Q: What does PBEsol give for CdYCsCl6 (P312, No. 149) (on the lattice of CsScCdCl6)?
A: The effective mass of electrons is 0.72 m_0.

Q: What does PBEsol give for Lu2Zr2S7 (Fd-3m)?
A: The shear modulus (VRH average) is 24.72 GPa, the Hill-averaged Young's modulus is 67.56 GPa, the second-order elastic constant C11 is 140.2 GPa, the second-order elastic constant C12 is 56.38 GPa and the second-order elastic constant C44 is 17.11 GPa.

Task: estimate the PET-OMat-S (machine-learned potential) result for BiNdTe (P4/nmm, No. 129) (remark: without LO-TO splitting).
Answer: highest Γ-point phonon frequency 121 1/cm

Task: estimate the Stillinger-Weber (force field) result for Zn5Hg3S6Se2 (P3m1, No. 156) (+1.6% biaxial strain in the (0001) plane, other dimensions held).
Answer: strain energy E_s 6.144 meV per atom and avg. in-plane stress (+ = tension) 2.698 GPa

Task: estimate the HSE06 result for Pb2Co2Ca (I4/mmm, No. 139).
Answer: mean density of states in a window of roughly ±0.2 eV centred on E_F 0.243 states/eV per atom, shear modulus (VRH average) 31.27 GPa, Hill-averaged Young's modulus 82.18 GPa, second-order elastic constant C11 120.6 GPa, second-order elastic constant C12 36.44 GPa and second-order elastic constant C13 56.68 GPa

Task: estimate the r2SCAN result for TaMg2N3 (C2/m, No. 12).
Answer: effective mass of electrons 0.41 m_0

Task: estimate the LAK result for Sc2BaTe4O12 (P-1, No. 2).
Answer: median optical transition energy 7.929 eV

Task: estimate the PET-OMat-S (machine-learned potential) result for Fe3Ta2Zr (P4/mmm, No. 123) (remark: without LO-TO splitting).
Answer: highest Γ-point phonon frequency 227 1/cm

Q: What does HSE03 give for AlNi3 (Cmmm, No. 65)?
A: The theoretical energy gap is 0.00 eV.
Experimentally, AlNi3 (Cu3Au type, Pm-3m) has a band gap of 0 eV (a metal, no gap).

Q: What does LDA give for TiVO4 (I-4m2)?
A: The net magnetic moment μ is 0.15 μB/atom.

Task: estimate the PET-MAD-S 1.6 (machine-learned potential) result for Zr3Au2In (P4/mmm) (+2% uniaxial strain along [001]).
Answer: strain energy E_s 1.394 meV per atom and σ_uniaxial (tensile > 0) 1.035 GPa

Q: What does r2SCAN give for Ga4InHgS8 (P-42m, No. 111)?
A: The mass per unit volume is 4.303 g/cm3, the average nearest-neighbor distance is 2.348 Å, the a-axis length is 5.226 Å, the c lattice constant is 12.02 Å and the average distance from the S site to its 3 nearest neighbors is 2.408 Å.